Relaxed structures from a DFT study of the reaction O-H* + WF6 → O-WF5* + HF (first ligand exchange) on chlorinated α-Al2O3(0001), with 5.1 terminal Cl and 5.1 bridging OH per nm²

They can include metastable forms, forms that only their symmetry keeps from distorting, and reference structures, such as a clean host or a free molecule. Many lattices were held, and may come from another functional. Learned potentials proposed many of the starting structures, and made any amorphous part.

A slab (56 Al, 14 Cl, 6 F, 14 H, 84 O and 1 W atoms), relaxed in r2SCAN+rVV10 with the first 49 atoms held:
175
Lattice="12.5758 0 0 -6.2879 10.891 0 0 0 30" pbc="T T F"
Cl 7.958 1.451 6
Cl 3.473 2.996 6
Cl -1.035 4.543 6
Cl 7.07 6.114 6
Cl 2.557 7.667 6
Cl -1.926 9.218 6
Cl 6.163 10.778 6
H 1.761 1.189 7.833
H 9.84 2.75 7.829
H 5.354 4.301 7.833
H 0.86 5.86 7.831
H -3.632 7.416 7.831
H 4.453 8.972 7.831
H -0.038 10.528 7.832
Al 7.937 1.525 8.087
Al 3.446 3.079 8.087
Al -1.046 4.635 8.087
Al 7.04 6.192 8.087
Al 2.547 7.748 8.087
Al -1.944 9.303 8.087
Al 6.141 10.86 8.087
O 1.212 1.088 8.631
O 9.296 2.645 8.631
O 4.805 4.2 8.631
O 0.312 5.756 8.629
O -4.177 7.312 8.631
O 3.905 8.868 8.629
O -0.585 10.424 8.63
O 10.987 0.624 8.8
O 3.785 1.535 8.829
O 6.496 2.179 8.801
O -0.706 3.09 8.828
O 2.005 3.735 8.8
O 7.377 4.646 8.828
O -2.487 5.291 8.801
O 2.886 6.202 8.827
O 5.598 6.847 8.8
O -1.605 7.758 8.828
O 1.106 8.403 8.801
O 6.479 9.314 8.828
O -3.385 9.959 8.801
O 1.988 10.87 8.827
Al 5.338 1.126 9.641
Al 0.847 2.682 9.64
Al 8.931 4.238 9.641
Al 4.44 5.794 9.639
Al -0.051 7.349 9.64
Al -4.543 8.906 9.64
Al 3.542 10.462 9.64
Al 2.735 0.523 9.981
Al 10.818 2.072 9.979
Al 6.325 3.632 9.985
Al 1.842 5.188 9.987
Al -2.659 6.745 9.981
Al 5.427 8.297 9.984
Al 0.938 9.855 9.986
O 4.306 0.08 10.877
O 6.742 0.542 10.9
O 9.61 0.959 10.909
O -0.177 1.633 10.865
O 2.259 2.109 10.909
O 5.116 2.521 10.915
O 7.901 3.196 10.87
O 10.34 3.666 10.904
O 0.631 4.082 10.922
O 3.408 4.749 10.884
O 5.843 5.213 10.909
O 8.716 5.637 10.931
O -1.081 6.305 10.884
O 1.353 6.764 10.927
O 4.216 7.183 10.924
O 7.006 7.856 10.874
O -3.13 8.323 10.916
O -0.273 8.735 10.931
O 2.509 9.41 10.876
O 4.946 9.879 10.901
O -4.758 10.299 10.917
Al 12.558 0.002 11.723
Al 8.07 1.556 11.727
Al 3.59 3.12 11.745
Al -0.911 4.673 11.699
Al 7.158 6.221 11.744
Al 2.682 7.785 11.748
Al -1.806 9.35 11.732
Al 5.413 1.031 12.24
Al 0.94 2.577 12.232
Al 8.991 4.132 12.241
Al -4.479 8.825 12.225
Al 3.604 10.361 12.236
Al 4.502 5.695 12.255
Al 0.027 7.255 12.266
O 8.354 0.071 13.044
O 11.228 0.48 13.048
O 3.87 1.629 13.046
O 6.726 2.044 13.038
O 9.182 2.492 13.036
O -0.621 3.145 13.014
O 6.562 9.404 13.03
O 1.097 0.949 13.081
O 2.232 3.612 13.08
O 4.688 4.066 13.108
O 7.472 4.765 13.051
O -2.23 5.165 13.08
O 2.959 6.292 13.084
O 5.832 6.711 13.068
O 8.247 7.197 13.102
O -1.521 7.82 13.091
O 1.346 8.269 13.085
O 3.784 8.726 13.083
O -3.136 9.802 13.065
O -0.702 10.28 13.094
O 0.168 5.621 13.156
Al -2.798 6.747 13.907
Al 2.676 0.517 13.993
Al 10.716 2.041 13.972
Al 6.285 3.617 14.03
Al 5.356 8.288 13.977
Al 0.884 9.869 14.03
Al 1.756 5.198 14.06
Al 8.131 1.497 14.315
Al 3.656 3.025 14.333
Al -0.824 4.449 14.253
Al 2.755 7.704 14.348
Al -1.716 9.252 14.334
Al -6.218 10.799 14.309
Al 7.267 6.111 14.373
O 9.682 1.055 15.108
O -2.023 3.509 15.117
O 5.211 9.735 15.145
O -4.665 10.376 15.103
O 6.984 0.444 15.181
O 2.48 1.978 15.159
O 5.194 2.614 15.166
O 7.801 3.11 15.168
O 0.666 4.172 15.19
O 6.084 5.092 15.189
O 8.88 5.733 15.174
O 1.574 6.665 15.23
O 4.314 7.279 15.156
O -2.864 8.168 15.216
O -0.18 8.859 15.167
O -0.308 1.481 15.346
O 2.436 9.314 15.338
O -2.113 10.847 15.311
O 3.263 4.617 15.354
O 6.91 7.714 15.373
Al 5.545 1.079 15.917
Al 1.04 2.601 15.904
Al 4.639 5.733 15.9
Al -4.341 8.869 15.902
Al 3.788 10.431 15.861
H 7.385 3.046 16.07
Al 9.242 4.226 16.075
H 6.327 7.629 16.149
H -2.626 10.755 16.138
H 11.758 1.313 16.167
H 2.782 4.47 16.191
Al 0.386 7.54 16.17
H 2.017 9.128 16.24
H -1.921 7.341 16.303
O -1.161 6.769 16.609
F -1.948 4.588 17.299
Cl 8.003 3.709 17.813
Cl 1.372 8.355 17.886
Cl 4.105 10.779 17.902
Cl 5.28 0.938 17.982
Cl 1.116 2.56 17.987
Cl 4.534 5.767 17.983
Cl -4.412 9.203 17.957
F 0.155 5.471 18.141
F -3.265 6.469 18.085
W -1.525 6.079 18.618
F -1.523 7.913 18.789
F -2.36 4.823 19.651
F -0.684 6.318 20.242

A slab (56 Al, 14 Cl, 6 F, 14 H, 84 O and 1 W atoms), relaxed in r2SCAN+rVV10 with the first 49 atoms held:
175
Lattice="12.5758 0 0 -6.2879 10.891 0 0 0 30" pbc="T T F"
Cl 7.958 1.451 6
Cl 3.473 2.996 6
Cl -1.035 4.543 6
Cl 7.07 6.114 6
Cl 2.557 7.667 6
Cl -1.926 9.218 6
Cl 6.163 10.778 6
H 1.761 1.189 7.833
H 9.84 2.75 7.829
H 5.354 4.301 7.833
H 0.86 5.86 7.831
H -3.632 7.416 7.831
H 4.453 8.972 7.831
H -0.038 10.528 7.832
Al 7.937 1.525 8.087
Al 3.446 3.079 8.087
Al -1.046 4.635 8.087
Al 7.04 6.192 8.087
Al 2.547 7.748 8.087
Al -1.944 9.303 8.087
Al 6.141 10.86 8.087
O 1.212 1.088 8.631
O 9.296 2.645 8.631
O 4.805 4.2 8.631
O 0.312 5.756 8.629
O -4.177 7.312 8.631
O 3.905 8.868 8.629
O -0.585 10.424 8.63
O 10.987 0.624 8.8
O 3.785 1.535 8.829
O 6.496 2.179 8.801
O -0.706 3.09 8.828
O 2.005 3.735 8.8
O 7.377 4.646 8.828
O -2.487 5.291 8.801
O 2.886 6.202 8.827
O 5.598 6.847 8.8
O -1.605 7.758 8.828
O 1.106 8.403 8.801
O 6.479 9.314 8.828
O -3.385 9.959 8.801
O 1.988 10.87 8.827
Al 5.338 1.126 9.641
Al 0.847 2.682 9.64
Al 8.931 4.238 9.641
Al 4.44 5.794 9.639
Al -0.051 7.349 9.64
Al -4.543 8.906 9.64
Al 3.542 10.462 9.64
Al 2.734 0.524 9.984
Al 10.817 2.076 9.98
Al 6.323 3.631 9.982
Al 1.837 5.19 9.987
Al -2.655 6.743 9.982
Al 5.427 8.298 9.985
Al 0.938 9.855 9.985
O 4.302 0.076 10.887
O 6.738 0.544 10.901
O 9.608 0.961 10.912
O -0.182 1.637 10.873
O 2.256 2.105 10.911
O 5.114 2.521 10.916
O 7.898 3.195 10.871
O 10.339 3.66 10.898
O 0.629 4.072 10.915
O 3.409 4.751 10.881
O 5.842 5.214 10.907
O 8.711 5.64 10.923
O -1.086 6.307 10.883
O 1.354 6.772 10.91
O 4.219 7.186 10.923
O 7.009 7.857 10.884
O -3.135 8.328 10.918
O -0.275 8.738 10.929
O 2.509 9.415 10.873
O 4.949 9.882 10.904
O -4.755 10.298 10.926
Al 12.56 0.008 11.722
Al 8.068 1.555 11.729
Al 3.582 3.121 11.739
Al -0.905 4.668 11.722
Al 7.163 6.217 11.734
Al 2.677 7.788 11.742
Al -1.808 9.338 11.73
Al 5.412 1.032 12.24
Al 0.922 2.595 12.242
Al 8.991 4.127 12.226
Al 4.501 5.702 12.247
Al -4.474 8.813 12.239
Al 3.599 10.374 12.237
Al 0.02 7.252 12.26
O 8.346 0.076 13.046
O 6.723 2.05 13.044
O 7.47 4.769 13.043
O -2.253 5.132 13.044
O 6.567 9.412 13.045
O 11.224 0.497 13.055
O 1.092 0.958 13.088
O 3.871 1.631 13.05
O 9.175 2.504 13.054
O -0.625 3.177 13.056
O 2.242 3.612 13.072
O 4.687 4.074 13.103
O 0.194 5.603 13.07
O 2.964 6.302 13.071
O 5.844 6.724 13.06
O 8.297 7.21 13.149
O -1.551 7.847 13.083
O 1.336 8.272 13.073
O 3.778 8.735 13.073
O -3.148 9.799 13.114
O -0.696 10.285 13.101
Al -2.712 6.656 13.94
Al 2.666 0.535 13.995
Al 10.721 2.091 13.999
Al 6.276 3.632 14.014
Al 1.745 5.21 14.025
Al 5.336 8.303 13.964
Al 0.888 9.845 14.057
Al 8.125 1.491 14.31
Al 3.651 3.039 14.329
Al -0.84 4.569 14.321
Al 7.253 6.137 14.343
Al 2.731 7.708 14.346
Al -1.7 9.28 14.311
Al -6.252 10.829 14.299
O 9.674 1.074 15.115
F -1.192 6.214 15.133
O 4.302 7.29 15.145
O 5.199 9.747 15.146
O -4.701 10.423 15.147
O 6.975 0.442 15.189
O 2.486 1.982 15.163
O 5.195 2.627 15.164
O 7.786 3.116 15.193
O -2.023 3.549 15.179
O 0.692 4.173 15.162
O 6.077 5.106 15.172
O 8.815 5.767 15.187
O 1.555 6.673 15.205
O -0.218 8.807 15.182
O -2.901 8.252 15.345
O 2.416 9.329 15.297
O -2.116 10.857 15.308
O -0.323 1.501 15.353
O 3.266 4.626 15.354
O 6.861 7.729 15.37
Al 5.535 1.088 15.908
Al 1.039 2.618 15.882
Al 4.629 5.741 15.885
Al -4.497 8.928 15.945
Al 3.762 10.436 15.853
Al 9.17 4.241 16.022
H 7.34 3.029 16.068
H 6.249 7.605 16.12
H -2.629 10.769 16.133
H 11.747 1.324 16.176
H 2.735 4.504 16.163
Al 0.268 7.402 16.2
H -2.414 7.927 16.156
H 1.968 9.116 16.203
F -2.143 5.039 17.277
O -1.388 7.534 17.335
F 0.272 5.897 17.436
Cl 1.381 8.516 17.792
Cl 8.105 3.737 17.865
Cl 4.158 10.813 17.883
Cl 5.256 0.968 17.978
Cl 1.123 2.611 17.969
Cl 4.616 5.829 17.974
Cl -4.424 8.945 18.024
W -1.346 6.25 18.566
F -2.995 6.357 19.305
F -0.703 4.713 19.352
F -0.563 7.232 19.876

A slab (56 Al, 14 Cl, 6 F, 14 H, 84 O and 1 W atoms), relaxed in r2SCAN+rVV10 with the first 49 atoms held:
175
Lattice="12.5758 0 0 -6.2879 10.891 0 0 0 30" pbc="T T F"
Cl 7.958 1.451 6
Cl 3.473 2.996 6
Cl -1.035 4.543 6
Cl 7.07 6.114 6
Cl 2.557 7.667 6
Cl -1.926 9.218 6
Cl 6.163 10.778 6
H 1.761 1.189 7.833
H 9.84 2.75 7.829
H 5.354 4.301 7.833
H 0.86 5.86 7.831
H -3.632 7.416 7.831
H 4.453 8.972 7.831
H -0.038 10.528 7.832
Al 7.937 1.525 8.087
Al 3.446 3.079 8.087
Al -1.046 4.635 8.087
Al 7.04 6.192 8.087
Al 2.547 7.748 8.087
Al -1.944 9.303 8.087
Al 6.141 10.86 8.087
O 1.212 1.088 8.631
O 9.296 2.645 8.631
O 4.805 4.2 8.631
O 0.312 5.756 8.629
O -4.177 7.312 8.631
O 3.905 8.868 8.629
O -0.585 10.424 8.63
O 10.987 0.624 8.8
O 3.785 1.535 8.829
O 6.496 2.179 8.801
O -0.706 3.09 8.828
O 2.005 3.735 8.8
O 7.377 4.646 8.828
O -2.487 5.291 8.801
O 2.886 6.202 8.827
O 5.598 6.847 8.8
O -1.605 7.758 8.828
O 1.106 8.403 8.801
O 6.479 9.314 8.828
O -3.385 9.959 8.801
O 1.988 10.87 8.827
Al 5.338 1.126 9.641
Al 0.847 2.682 9.64
Al 8.931 4.238 9.641
Al 4.44 5.794 9.639
Al -0.051 7.349 9.64
Al -4.543 8.906 9.64
Al 3.542 10.462 9.64
Al 2.739 0.521 9.985
Al 10.818 2.072 9.981
Al 6.325 3.629 9.984
Al 1.841 5.188 9.992
Al -2.657 6.746 9.977
Al 5.422 8.301 9.978
Al 0.938 9.855 9.987
O 4.313 0.073 10.88
O 6.744 0.541 10.906
O 9.611 0.964 10.914
O -0.177 1.639 10.874
O 2.26 2.11 10.914
O 5.12 2.52 10.913
O 7.905 3.19 10.868
O 10.34 3.66 10.907
O 0.628 4.082 10.936
O 3.404 4.747 10.889
O 5.831 5.214 10.894
O 8.718 5.635 10.919
O -1.075 6.3 10.884
O 1.356 6.763 10.936
O 4.209 7.184 10.921
O 6.997 7.861 10.857
O -3.132 8.325 10.903
O -0.267 8.735 10.929
O 2.507 9.415 10.877
O 4.945 9.885 10.901
O -4.761 10.303 10.915
Al 12.555 0.007 11.731
Al 8.072 1.557 11.734
Al 3.596 3.114 11.745
Al -0.923 4.668 11.701
Al 7.152 6.225 11.707
Al 2.685 7.794 11.747
Al -1.804 9.335 11.738
Al 5.42 1.016 12.245
Al 0.946 2.576 12.244
Al 8.982 4.139 12.242
Al -4.482 8.834 12.21
Al 3.608 10.375 12.241
Al 4.49 5.693 12.251
Al 0.036 7.248 12.271
O 8.359 0.084 13.049
O 3.879 1.621 13.039
O 6.731 2.04 13.045
O 7.43 4.754 12.999
O 5.814 6.719 13.049
O 8.225 7.202 13.038
O 6.563 9.412 13.025
O 11.228 0.495 13.059
O 1.105 0.943 13.09
O 9.191 2.518 13.068
O -0.613 3.144 13.051
O 2.233 3.616 13.098
O 4.681 4.061 13.103
O -2.217 5.16 13.067
O 2.959 6.293 13.1
O -1.518 7.819 13.057
O 1.347 8.268 13.096
O 3.786 8.732 13.073
O -3.134 9.799 13.057
O -0.692 10.263 13.118
O 0.186 5.631 13.207
Al -2.832 6.752 13.868
Al 2.693 0.492 13.99
Al 10.725 2.062 14.013
Al 6.279 3.616 14.025
Al 5.357 8.303 13.974
Al 0.893 9.861 14.043
Al 1.78 5.206 14.104
Al 8.128 1.507 14.325
Al 3.66 3.022 14.328
Al -0.786 4.454 14.271
Al 7.199 6.126 14.293
Al 2.76 7.72 14.346
Al -1.701 9.201 14.35
Al -6.199 10.796 14.317
O 8.771 5.717 15.02
O 9.678 1.093 15.129
O 2.502 1.955 15.132
O 5.211 9.747 15.135
O -4.651 10.348 15.133
O 6.985 0.434 15.191
O 5.194 2.604 15.161
O 7.785 3.126 15.191
O -1.985 3.606 15.221
O 0.698 4.153 15.249
O 6.061 5.092 15.16
O 4.313 7.297 15.15
O -2.852 8.107 15.155
O -0.181 8.792 15.215
O 1.614 6.691 15.291
O 6.887 7.722 15.324
O 2.451 9.359 15.291
O -2.101 10.812 15.319
O -0.314 1.489 15.353
O 3.278 4.621 15.392
Al 5.536 1.067 15.912
Al 1.079 2.547 15.919
Al 4.649 5.759 15.902
Al -4.299 8.798 15.871
Al 3.808 10.461 15.856
Al 9.197 4.339 16.038
H 7.406 3.007 16.093
H 6.335 7.624 16.122
H -2.631 10.727 16.136
H 11.784 1.289 16.192
H 2.772 4.495 16.217
H 2.013 9.244 16.206
Al 0.496 7.594 16.301
F -2.589 5.661 17.104
H -1.634 6.141 17.144
O -0.449 6.492 17.359
Cl 1.362 2.093 17.947
Cl 8.373 3.525 17.873
Cl 1.441 8.748 17.867
Cl 4.25 10.856 17.871
Cl 5.306 0.958 17.984
F 1.64 5.172 18.008
Cl 4.752 5.917 17.981
Cl -4.253 8.858 17.957
F -0.806 4.002 18.054
W 0.023 5.42 18.896
F -1.578 5.823 19.684
F 0.757 6.791 19.86
F 0.554 4.245 20.194

A slab (56 Al, 14 Cl, 6 F, 14 H, 84 O and 1 W atoms), relaxed in r2SCAN+rVV10 with the first 49 atoms held:
175
Lattice="12.5758 0 0 -6.2879 10.891 0 0 0 30" pbc="T T F"
Cl 7.958 1.451 6
Cl 3.473 2.996 6
Cl -1.035 4.543 6
Cl 7.07 6.114 6
Cl 2.557 7.667 6
Cl -1.926 9.218 6
Cl 6.163 10.778 6
H 1.761 1.189 7.833
H 9.84 2.75 7.829
H 5.354 4.301 7.833
H 0.86 5.86 7.831
H -3.632 7.416 7.831
H 4.453 8.972 7.831
H -0.038 10.528 7.832
Al 7.937 1.525 8.087
Al 3.446 3.079 8.087
Al -1.046 4.635 8.087
Al 7.04 6.192 8.087
Al 2.547 7.748 8.087
Al -1.944 9.303 8.087
Al 6.141 10.86 8.087
O 1.212 1.088 8.631
O 9.296 2.645 8.631
O 4.805 4.2 8.631
O 0.312 5.756 8.629
O -4.177 7.312 8.631
O 3.905 8.868 8.629
O -0.585 10.424 8.63
O 10.987 0.624 8.8
O 3.785 1.535 8.829
O 6.496 2.179 8.801
O -0.706 3.09 8.828
O 2.005 3.735 8.8
O 7.377 4.646 8.828
O -2.487 5.291 8.801
O 2.886 6.202 8.827
O 5.598 6.847 8.8
O -1.605 7.758 8.828
O 1.106 8.403 8.801
O 6.479 9.314 8.828
O -3.385 9.959 8.801
O 1.988 10.87 8.827
Al 5.338 1.126 9.641
Al 0.847 2.682 9.64
Al 8.931 4.238 9.641
Al 4.44 5.794 9.639
Al -0.051 7.349 9.64
Al -4.543 8.906 9.64
Al 3.542 10.462 9.64
Al 2.737 0.521 9.983
Al 10.819 2.073 9.981
Al 6.324 3.632 9.985
Al 1.841 5.189 9.987
Al -2.658 6.746 9.98
Al 5.427 8.299 9.983
Al 0.939 9.853 9.986
O 4.31 0.076 10.876
O 6.743 0.541 10.9
O 9.61 0.965 10.913
O -0.181 1.637 10.871
O 2.256 2.106 10.905
O 5.116 2.52 10.913
O 7.903 3.195 10.873
O 10.34 3.666 10.913
O 0.626 4.08 10.926
O 3.409 4.749 10.879
O 5.845 5.215 10.91
O 8.716 5.631 10.932
O -1.081 6.302 10.881
O 1.355 6.763 10.925
O 4.219 7.184 10.923
O 7.001 7.858 10.87
O -3.134 8.323 10.908
O -0.269 8.736 10.925
O 2.513 9.411 10.877
O 4.947 9.884 10.903
O -4.762 10.3 10.916
Al 12.559 0.004 11.729
Al 8.069 1.555 11.722
Al 3.585 3.118 11.735
Al -0.912 4.677 11.706
Al 7.16 6.229 11.736
Al -1.807 9.339 11.736
Al 2.687 7.784 11.75
Al 5.41 1.019 12.24
Al 0.933 2.577 12.235
Al 8.987 4.139 12.239
Al -4.482 8.828 12.225
Al 3.612 10.358 12.241
Al 4.503 5.7 12.252
Al 0.033 7.257 12.262
O 8.358 0.071 13.041
O 3.868 1.621 13.042
O 6.727 2.04 13.035
O -0.629 3.149 13.04
O 6.559 9.403 13.036
O 11.224 0.49 13.059
O 1.091 0.95 13.08
O 9.181 2.514 13.072
O 2.229 3.607 13.066
O 4.684 4.063 13.093
O 7.458 4.754 13.056
O -2.231 5.166 13.097
O 2.967 6.297 13.076
O 5.831 6.712 13.081
O 8.243 7.185 13.071
O -1.517 7.823 13.057
O 1.353 8.27 13.079
O 3.797 8.725 13.092
O -3.137 9.808 13.055
O -0.698 10.272 13.1
O 0.173 5.626 13.158
Al -2.805 6.765 13.911
Al 2.673 0.505 13.994
Al 10.725 2.049 13.999
Al 6.253 3.621 14.008
Al 5.366 8.294 14.023
Al 0.885 9.85 14.031
Al 1.772 5.2 14.061
Al 8.119 1.47 14.298
Al 3.643 3.017 14.318
Al -0.812 4.472 14.267
Al 7.234 6.133 14.348
Al 2.773 7.708 14.349
Al -1.707 9.224 14.338
Al -6.22 10.805 14.313
O 9.669 1.082 15.125
O 5.186 2.603 15.147
O 8.834 5.724 15.148
O -2.856 8.135 15.148
O -4.674 10.372 15.096
O 6.973 0.43 15.171
O 2.479 1.966 15.151
O 7.746 3.079 15.196
O -2 3.566 15.201
O 0.677 4.175 15.186
O 6.077 5.095 15.209
O 1.603 6.67 15.223
O 4.319 7.28 15.181
O -0.177 8.82 15.168
O 5.203 9.755 15.153
O 3.257 4.607 15.293
O 2.439 9.33 15.323
O -2.112 10.814 15.339
O -0.31 1.497 15.364
O 6.943 7.727 15.373
Al 5.525 1.061 15.903
Al 1.058 2.613 15.911
Al 9.099 4.168 15.904
Al 4.615 5.725 15.922
Al -4.274 8.866 15.867
Al 3.783 10.447 15.87
H 7.3 2.971 16.067
H 11.77 1.316 16.193
H 2.821 4.472 16.161
Al 0.417 7.526 16.179
H 6.577 7.462 16.248
H 2.013 9.148 16.229
H -2.612 10.669 16.175
O -0.823 6.469 16.83
Cl 8.319 3.711 17.844
F 6.88 6.751 17.794
Cl 1.385 8.452 17.863
Cl -3.929 9.375 17.876
Cl 4.13 10.808 17.905
Cl 5.422 1.045 17.983
Cl 1.206 2.643 17.987
F -1.463 4.266 17.956
Cl 4.126 5.519 17.951
F -3.123 6.356 18.041
H 7.769 6.535 18.028
W -1.323 6.024 18.541
F 0.38 5.731 19.143
F -1.272 7.741 19.19
F -2.015 5.431 20.156

A slab (56 Al, 14 Cl, 6 F, 14 H, 84 O and 1 W atoms), relaxed in r2SCAN+rVV10 with the first 49 atoms held:
175
Lattice="12.5758 0 0 -6.2879 10.891 0 0 0 30" pbc="T T F"
Cl 7.958 1.451 6
Cl 3.473 2.996 6
Cl -1.035 4.543 6
Cl 7.07 6.114 6
Cl 2.557 7.667 6
Cl -1.926 9.218 6
Cl 6.163 10.778 6
H 1.761 1.189 7.833
H 9.84 2.75 7.829
H 5.354 4.301 7.833
H 0.86 5.86 7.831
H -3.632 7.416 7.831
H 4.453 8.972 7.831
H -0.038 10.528 7.832
Al 7.937 1.525 8.087
Al 3.446 3.079 8.087
Al -1.046 4.635 8.087
Al 7.04 6.192 8.087
Al 2.547 7.748 8.087
Al -1.944 9.303 8.087
Al 6.141 10.86 8.087
O 1.212 1.088 8.631
O 9.296 2.645 8.631
O 4.805 4.2 8.631
O 0.312 5.756 8.629
O -4.177 7.312 8.631
O 3.905 8.868 8.629
O -0.585 10.424 8.63
O 10.987 0.624 8.8
O 3.785 1.535 8.829
O 6.496 2.179 8.801
O -0.706 3.09 8.828
O 2.005 3.735 8.8
O 7.377 4.646 8.828
O -2.487 5.291 8.801
O 2.886 6.202 8.827
O 5.598 6.847 8.8
O -1.605 7.758 8.828
O 1.106 8.403 8.801
O 6.479 9.314 8.828
O -3.385 9.959 8.801
O 1.988 10.87 8.827
Al 5.338 1.126 9.641
Al 0.847 2.682 9.64
Al 8.931 4.238 9.641
Al 4.44 5.794 9.639
Al -0.051 7.349 9.64
Al -4.543 8.906 9.64
Al 3.542 10.462 9.64
Al 2.733 0.521 9.983
Al 10.819 2.078 9.985
Al 6.327 3.632 9.984
Al 1.836 5.187 9.984
Al -2.655 6.743 9.985
Al 5.429 8.299 9.983
Al 0.937 9.855 9.982
O 4.306 0.08 10.874
O 6.744 0.545 10.903
O 9.609 0.965 10.919
O -0.185 1.638 10.88
O 2.251 2.102 10.908
O 5.117 2.519 10.919
O 7.903 3.193 10.876
O 10.341 3.663 10.917
O 0.627 4.076 10.925
O 3.411 4.746 10.875
O 5.849 5.213 10.91
O 8.715 5.632 10.926
O -1.083 6.302 10.881
O 1.354 6.769 10.909
O 4.222 7.187 10.918
O 7.004 7.857 10.879
O -3.138 8.325 10.909
O -0.272 8.742 10.92
O 2.512 9.414 10.874
O 4.949 9.883 10.908
O -4.764 10.299 10.92
Al 12.562 0.005 11.733
Al 8.067 1.56 11.727
Al 3.578 3.114 11.733
Al -0.909 4.674 11.747
Al 7.173 6.225 11.739
Al 2.682 7.782 11.731
Al -1.811 9.34 11.728
Al 5.404 1.029 12.235
Al 0.911 2.588 12.241
Al 9.003 4.144 12.242
Al 4.512 5.696 12.238
Al 0.015 7.257 12.241
Al -4.476 8.808 12.238
Al 3.61 10.366 12.238
O 8.357 0.064 13.05
O 3.864 1.626 13.05
O 6.73 2.039 13.048
O 2.974 6.293 13.041
O -1.531 7.845 13.049
O 11.223 0.491 13.064
O 1.083 0.956 13.097
O 9.175 2.511 13.093
O -0.626 3.188 13.068
O 2.241 3.6 13.062
O 4.681 4.064 13.097
O 7.466 4.742 13.057
O -2.25 5.162 13.092
O 0.182 5.624 13.102
O 5.837 6.711 13.065
O 8.271 7.178 13.108
O 1.346 8.269 13.061
O 3.784 8.733 13.092
O 6.562 9.405 13.05
O -3.154 9.823 13.062
O -0.715 10.29 13.086
Al 2.656 0.516 13.995
Al 10.742 2.074 14.004
Al 6.256 3.618 13.995
Al 1.765 5.18 13.984
Al -2.735 6.744 14.003
Al 5.355 8.294 13.99
Al 0.858 9.847 14
Al 8.134 1.457 14.312
Al 3.648 3.02 14.329
Al 7.243 6.131 14.339
Al 2.76 7.69 14.322
Al -1.754 9.248 14.313
Al 6.337 10.801 14.326
Al -0.841 4.592 14.357
O 9.683 1.054 15.144
O 5.196 2.602 15.148
O 1.602 6.623 15.146
O 4.309 7.272 15.145
O -0.21 8.836 15.116
O -4.687 10.389 15.146
O 6.978 0.414 15.171
O 2.487 1.969 15.177
O -2 3.537 15.206
O 0.717 4.163 15.153
O 6.085 5.078 15.178
O 8.802 5.724 15.182
O -2.9 8.193 15.178
O 5.18 9.747 15.168
O 7.746 3.054 15.269
O 3.285 4.611 15.342
O -2.119 10.837 15.33
O -0.319 1.499 15.351
O -1.159 6.186 15.433
O 6.876 7.725 15.355
O 2.385 9.264 15.363
Al 5.533 1.057 15.888
Al 1.043 2.616 15.89
Al 9.098 4.15 15.88
Al 4.641 5.728 15.889
Al 0.206 7.334 15.884
Al -4.345 8.848 15.886
Al 3.734 10.398 15.886
H 7.248 2.948 16.103
H 2.728 4.508 16.135
H 6.315 7.626 16.146
H -2.653 10.729 16.139
H 11.722 1.373 16.157
H -1.733 6.09 16.214
H 1.895 9.073 16.199
Cl 0.768 7.863 17.848
Cl 8.721 3.898 17.929
Cl 5.449 1.082 17.974
Cl 1.01 2.704 17.979
Cl 4.618 5.81 17.976
Cl -4.338 8.958 17.974
Cl 3.814 10.52 17.97
F -1.777 6.148 18.272
F -1.752 8.128 19.943
F 8.861 6.399 19.997
W -1.889 6.31 20.139
F -1.984 4.485 20.303
F -0.064 6.167 20.269
F -2.02 6.513 21.952
